First-principles data

r2SCAN with HSE06 band edges predicts that a Hf-for-Pb substitution (Hf_Pb) in antiferroelectric ZrPbO3 (on the 4g site with 4 O neighbours at a mean 2.50 Å) (remark: not converged with the cell's size; spin-orbit coupling matters here, and is left out; less sure for a partly filled d or f shell; the host's gap is unsure) has a transition level above valence band (0/-1) of 3.43 eV and a transition level below conduction band (0/-1) of 0.43 eV.